Formula & Symmetry & System & Method & Result \\
\hline
KMgAs & P4/nmm, no. 129 & - & the RPA on a second structure type (on r2SCAN's orbitals) & relative energy of the half-Heusler form by the RPA 382 meV per atom \\
NaCaSiO$_{3}$(OH) & P2$_{1}$, no. 4 & - & r2SCAN+rVV10 & density 2.83 g/cm³; cohesive energy 5.40 eV/atom \\
SrNiAl$_{4}$Si$_{2}$ & P4/mmm, no. 123 & - & r2SCAN & tensile strain at the peak stress 3 %; ideal tensile strength along c 2.98 GPa \\
RbMg$_{4}$Sn$_{3}$ & P4/mmm, no. 123 & - & r2SCAN & bulk modulus 38 GPa \\
AgZn2GaS4 & I-42m & - & r2SCAN & mass that the first step gives off as S 3.7 % \\
Ca2LaRuO6 & Pc & - & r2SCAN+rVV10, quasi-harmonic to first order & mean linear thermal expansion at 300 K by r2SCAN 8.1 10⁻⁶/K; mean linear thermal expansion from 300 to 1000 K by r2SCAN 9.4 10⁻⁶/K; mean Grüneisen parameter at 300 K by r2SCAN 1.37; thermal pressure coefficient at 300 K by r2SCAN 3.46 MPa/K \\
quadruple perovskite LaCu$_{3}$Cr$_{4}$O$_{12}$ & - & - & r2SCAN+U & net moment 0.00 μB per atom \\
Mn3Ir5 & Cmmm & (221) surface & r2SCAN & work function 5.02 eV \\
Zr$_{3}$Tc$_{2}$Zn & P$\bar{3}$m1, no. 164 & - & r2SCAN & density 8.27 g/cm³; energy above competing phases 2 meV/atom; cohesive energy 5.59 eV/atom; states at Fermi level 0.46 per eV per atom \\
LaPdPtGa$_{2}$ (103) & P4/nmm, no. 129 & - & r2SCAN & surface energy 1.17 J/m² \\
FeCo$_{2}$ (110) & P4/mmm, no. 123 & - & r2SCAN & work function 4.87 eV \\
Hf$_{4}$CN$_{3}$ & P6$_{3}$/mmc, no. 194 & - & r2SCAN & energy of formation -1.59 eV per atom \\